[PET-OMat-S (machine-learned potential)] Al3C4HfTa (space group #187): Voigt–Reuss–Hill shear modulus = 141.2 GPa, Young's modulus (Voigt–Reuss–Hill average) = 342.4 GPa, stiffness matrix element C11 = 397.5 GPa, stiffness matrix element C12 = 131.4 GPa, stiffness matrix element C13 = 103.4 GPa, stiffness matrix element C33 = 328.8 GPa
[SevenNet-l3i5 (machine-learned potential)] FeIr3 (space group Pm-3m): Voigt–Reuss–Hill shear modulus = 140.0 GPa, Young's modulus (Voigt–Reuss–Hill average) = 361.0 GPa, stiffness matrix element C11 = 406.7 GPa, stiffness matrix element C12 = 225.9 GPa, stiffness matrix element C44 = 187.6 GPa, ν (Hill average) = 0.290